Simulation summary

| compound | space group | method | result |
|---|---|---|---|
| Ga₂Pd₂Sr | P4/nmm | DFT (r2SCAN) | nearest neighbours (Pd–Ga) 2.53 Å; nearest neighbours (Sr–Pd) 3.32 Å |
| V(SO₄)₂ (vanadium(IV) sulfate) | P1 | r2SCAN+U | nearest neighbours (S–O) 1.41 Å; nearest neighbours (V–O) 1.82 Å |
| PuAg₃F₈ | C2/m | r2SCAN+U | nearest neighbours (Ag–F) 2.19 Å; nearest neighbours (Pu–F) 2.22 Å |
| Pb2PuCl8 | C2/m | r2SCAN+rVV10 | nearest neighbours (Pu–Cl) 2.54 Å; nearest neighbours (Pb–Cl) 2.76 Å |